Simulation summary

| Compound | Case | Method | Shortest Zn-Si distance from the solute [Å] | Shortest Zn-Ti distance from the solute [Å] | Bader charge of the Zn solute [e] | Voronoi volume of the Zn solute [Å³] |
|---|---|---|---|---|---|---|
| substitutional Zn on Ti sites at the (131) twin boundary of C54-TiSi₂ | most stable solute position, coverage one atom per 0.73 nm², lattice setting a ≤ b ≤ c | DFT (r2SCAN) | 2.49 | 2.87 | 0.20 | 14.5 |